Computed values

Calculations on ordered Mg0.75Hg0.25O (Cmmm, No. 65) with r2SCAN yield a cell volume per atom of 10.7 Å³ per atom.
Calculations on CuGeBi (F-43m, No. 216) with HSE06 yield a density of states within about 0.2 eV of the Fermi energy of 0.256 states/eV per atom, an average electron speed at the Fermi level of 7.100 10⁵ m/s, an elastic stiffness constant C11 of 114.1 GPa, an elastic stiffness constant C12 of 49.35 GPa and an elastic stiffness constant C44 of 0.13 GPa.